We ran r2SCAN ΔSCF on r2SCAN+rVV10 geometries on a surface Ru atom (bonded to H, 6 Al and 4 Ru, and to P of the adsorbate; 0.1 Å above the adsorbate-free surface's top heavy atom; one of 2 alike) beside reacted PH3 (split into HP (on Ru) and 2 × H (on Ru)) on pristine RuAl (110) facet (coverage 1.00 per nm²) (remark: its lab check passed, but had no case like this; other products may be lower) and found that its ΔBE(Ru 3d5/2) vs. the substrate peak is 0.56 eV, its initial-state contribution to the Ru 3d5/2 core-level shift relative to the substrate peak is 0.48 eV and its Ru 3d5/2 XPS shift due to final-state effects, measured from the substrate's own peak is 0.08 eV.